Simulation summary

At the band alignment (HSE06, as a correction to r2SCAN) level, the (010) surface of BaSr5V2O8(AsO4)2 in P-1 (remark: about 2.4 eV more on a face of like energy) shows a valence-band discontinuity ΔE_v seen by holes from GaN (HSE06 hybrid functional) of -0.68 eV.